Computed values

Compound; Space group; Theory; Calculated bandgap energy [eV]
TaZrC2; R3m, rhombohedral; BEEF-vdW; 0.00